Calculated properties

SevenNet-0 (machine-learned potential) run on orthorhombic Al₃PAs₂ in Imm2 finished: VRH shear modulus G = 37.02 GPa, Young's modulus E in the Hill approximation = 96.12 GPa, Poisson's ratio (Hill) = 0.298, hardness (Vickers, empirical estimate) = 5.590 GPa, longitudinal sound velocity vl (polycrystalline) = 6.332 km s⁻¹, isotropic aggregate VS = 3.396 km s⁻¹
PBE run on Na2PbSnO4 in P-6m2 finished: mean atomic volume = 16.6 Å³ per atom
GLLB-SC run on rhombohedral K₄CdP₂ in R-3m, +3% [0001] uniaxial strain finished: calculated Eg = 2.95 eV
LDA run on rhombohedral Co₃NiSi₈ in R-3m, -0.5% [11-20] uniaxial strain finished: near-Fermi-level density of states (DOS, window half-width ≈ 0.4 eV) = 0.281 states/eV per atom